DFT results

- clean a-Al2O3, reaction AlCl3(py)* + 3 H* (on O) → Al vacancy holding 3 H + AlCl3(py)(g) (py = pyridine) at a top Al atom (originally bonded to 3 O), in-plane supercell area: 1.11 nm2: RPBE//r2SCAN+rVV10 (remark: not checked against measurements; one patch of a glass that a learned potential made) desorption energy of the etch product 0.77 eV
- m-HfO2(-111) chlorinated to 9.2 Cl per nm², reaction HfI3* + Cl* → Hf vacancy + HfClI3(g) at a top Hf atom (originally bonded to 4 O and 3 Cl), in-plane supercell area: 1.31 nm2: rev-vdW-DF2//r2SCAN+rVV10 (remark: not checked against measurements; includes the strain of a crowded layer; may include a rearrangement of the surface) desorption energy of the etch product 1.21 eV
- α-AlF3 (11-20), reaction Al(CH3)2* + F* → Al vacancy + AlF(CH3)2(g) at a top Al atom (originally bonded to 5 F), in-plane supercell area: 1.39 nm2: r2SCAN+rVV10 (remark: not checked against measurements; a state may be metastable) desorption energy of the etch product 2.73 eV
- HfF4(100) with one added HfF4 unit, reaction Hf(hfac)* + 3 F* → HfF3(hfac)(g) at the added Hf atom (originally bonded to 6 F), in-plane supercell area: 1.52 nm2: r2SCAN+rVV10 (remark: not checked against measurements) desorption energy of the etch product 2.65 eV
- β-ZrF4 (100) facet, reaction ZrI2* + 2 F* → Zr vacancy + ZrF2I2(g) at a top Zr atom (originally bonded to 6 F), in-plane supercell area: 1.54 nm2: rev-vdW-DF2//r2SCAN+rVV10 (remark: not checked against measurements) desorption energy of the etch product 2.33 eV
- NiCl2(10-14) slab, reaction Ni(N2H4)* + 2 Cl* → Ni vacancy + NiCl2(N2H4)(g) at a top Ni atom (originally bonded to 5 Cl), in-plane supercell area: 1.44 nm2: HSE06-D3(BJ)//r2SCAN+rVV10 (remark: not checked against measurements) desorption energy of the etch product 3.28 eV